Formula, System, Functional, Remark, Result
hydroxylated (-111) face of monoclinic-phase HfO2 bearing 2.3 terminal and 2.3 bridging OH groups per square nanometer, "C atom (bonded to 3 H and Si; one of 6 alike) of intact adsorbed SiMe3(NHSiMe3), coverage 0.76 per nm²", HSE06 ΔSCF on r2SCAN+rVV10 geometries, "its lab check passed, but had no case like this", "C 1s core ionization energy (relative to the vacuum level of the surface with no adsorbate, calibrated using one experimental peak) 289.33 eV"
"silylated SiO2 (α-cristobalite, (101) face) with 2.4 –OSi(CH₃)₃ and 2.4 residual OH per nm²", "C atom (in C4F6; bonded to 2 F and C, and to C of the surface) of reacted hexafluorobutadiene (turned into C5H3F6 (with CH3 from the slab, on Si)), coverage 0.61 per nm²", PBEsol ΔSCF on r2SCAN+rVV10 geometries, "its lab check passed, but had no case like this; one of several forms of this termination; other products may be lower", "C 1s core ionization energy (relative to the vacuum level of the surface with no adsorbate, calibrated using one experimental peak) 294.31 eV"
β-Si3N4(0001) with 6.0 F and 6.0 NH per nm², "C atom (in C4H10AlO; bonded to H, O and 2 C) of reacted AlMe2(OiPr) (split into C4H10AlFO (with F from the slab, on F) and CH3 (on Si)), coverage 0.67 per nm²", PBEsol ΔSCF on r2SCAN+rVV10 geometries, "its lab check passed, but had no case like this; other products may be lower", "C 1s core ionization energy (relative to the vacuum level of the surface with no adsorbate, calibrated using one experimental peak) 291.29 eV"
bare Ru(0001), "C atom (in C6H18N3Ti; bonded to 3 H and N; C-N 1.44 Å) of the adsorbed product of the step Ti(NMe2)4 → Ti(NMe2)3* + NMe2*, coverage 0.99 per nm²", PBEsol ΔSCF on r2SCAN+rVV10 geometries, "its lab check passed, but had no case like this; the product may have lower forms; the hole is probably overscreened in this small cell", "binding energy of the C 1s photoemission line (zero at the Fermi level, calibrated using one measured line) 285.45 eV"
bare Cu(111) slab, "C atom (bonded to 3 H and C) of intact adsorbed EtSH, coverage 1.14 per nm²", PBEsol ΔSCF on r2SCAN+rVV10 geometries, "its lab check passed, but had no case like this; the hole is probably overscreened in this small cell", "binding energy of the C 1s photoemission line (zero at the Fermi level, calibrated using one measured line) 285.02 eV"
"bare Si(100), with buckled dimers (p(2×2))", "C atom (bonded to 3 H and N; one of 8 alike) of intact adsorbed Zr(NMe2)4, coverage 0.85 per nm²", HSE06 ΔSCF on r2SCAN+rVV10 geometries, "its lab check passed, but had no case like this", "C 1s core ionization energy (relative to the vacuum level of the surface with no adsorbate, calibrated using one experimental peak) 290.94 eV"
bare Al(111) slab, "C atom (in C2H6N; bonded to 3 H and N; one of 2 alike) of the adsorbed product of the step SiMe3(NMe2) → SiMe3* + NMe2*, coverage 0.91 per nm²", PBEsol ΔSCF on r2SCAN+rVV10 geometries, "its lab check passed, but had no case like this; the product may have lower forms", "binding energy of the C 1s photoemission line (zero at the Fermi level, calibrated using one measured line) 285.30 eV"
half-monolayer (2×1) phase of O in triply coordinated sites on Mo(110), "C atom (bonded to 3 H and Si; one of 2 alike) of intact adsorbed SiMe2(NMe2)2, coverage 0.89 per nm²", RPBE ΔSCF on r2SCAN+rVV10 geometries, "its lab check passed, but had no case like this; the hole is probably overscreened in this small cell", "binding energy of the C 1s photoemission line (zero at the Fermi level, calibrated using one measured line) 284.05 eV"
amorphous Al2O3 bearing 7.2 OH groups per square nanometer, "C atom (bonded to 3 H and F) of intact adsorbed CH3F, coverage 0.90 per nm²", PBEsol ΔSCF on r2SCAN+rVV10 geometries, "its lab check passed, but had no case like this; one small patch, and a learned potential made the glass; the surface is metastable, as it has a lower form; less sure, as electrons probably drifted into a level that the hole pulls down", "C 1s core ionization energy (relative to the vacuum level of the surface with no adsorbate, calibrated using one experimental peak) 293.03 eV"
Ir(111)-(2×2) with 0.25 ML of O in fcc sites, "C atom (bonded to H and 2 C, and to Ir of the surface; C-C 1.42 to 1.51 Å, C-surface Ir 2.17 Å; one of 3 alike) of intact adsorbed benzene, coverage 0.98 per nm²", RPBE ΔSCF on r2SCAN+rVV10 geometries, "its lab check passed, but had no case like this; a bond of the surface opens", "binding energy of the C 1s photoemission line (zero at the Fermi level, calibrated using one measured line) 283.91 eV"
pristine NiAl(110), "C atom (bonded to 3 H and O) of intact adsorbed SiMe3(OMe), coverage 1.08 per nm²", r2SCAN ΔSCF on r2SCAN+rVV10 geometries, "its lab check passed, but had no case like this; the hole is probably overscreened in this small cell", "binding energy of the C 1s photoemission line (zero at the Fermi level, calibrated using one measured line) 286.52 eV"
bare RuAl(110), "C atom (in C4H4S; bonded to H and 2 C, and to Ru of the surface) of reacted thiophene (rearranged), coverage 1.00 per nm²", PBEsol ΔSCF on r2SCAN+rVV10 geometries, "its lab check passed, but had no case like this; other products may be lower", "binding energy of the C 1s photoemission line (zero at the Fermi level, calibrated using one measured line) 284.46 eV"
bare Rh(111), "C atom (bonded to H, 2 C and Hf; one of 5 alike) of intact adsorbed HfCp(NMe2)3, coverage 1.01 per nm²", RPBE ΔSCF on r2SCAN+rVV10 geometries, "its lab check passed, but had no case like this; the hole is probably overscreened in this small cell; a charge-transfer final state, so the main line may lie higher", "binding energy of the C 1s photoemission line (zero at the Fermi level, calibrated using one measured line) 285.05 eV"
pristine TiN(100), "C atom (in C4F5; bonded to 2 C, and to Ti of the surface) of reacted hexafluorobutadiene (split into C4F5 (on Ti) and F (on Ti)), coverage 0.86 per nm²", RPBE ΔSCF on r2SCAN+rVV10 geometries, "its lab check passed, but had no case like this; other products may be lower", "binding energy of the C 1s photoemission line (zero at the Fermi level, calibrated using one measured line) 284.06 eV"
"bare (010) surface of NiSi (space group Pnma, b < a and b < c)", "C atom (bonded to H and 2 C, and to Si of the surface) of intact adsorbed Pt(MeCp)Me3, coverage 0.89 per nm²", RPBE ΔSCF on r2SCAN+rVV10 geometries, "its lab check passed, but had no case like this; the thin slab distorts; the surface is metastable, as it has a lower form; partly dissociated, with a bond stretched by over 18%; at best metastable, as a reacted form is lower", "binding energy of the C 1s photoemission line (zero at the Fermi level, calibrated using one measured line) 284.47 eV"